DFT results

With DFT-HSE06, we obtain for interstitial C in Si (charge +1, spin 1/2, about C2v symmetry, nucleus: Si with 4 Si at 2.34 to 2.36 Å, 5.32 Å from the atom with the most spin, mean of 4 alike) a net spin on the atom (in its Voronoi cell) of 0.011 electrons, a net s spin on the atom (in its PAW sphere) of 0.001 electrons and a net p spin on the atom (in its PAW sphere) of 0.004 electrons.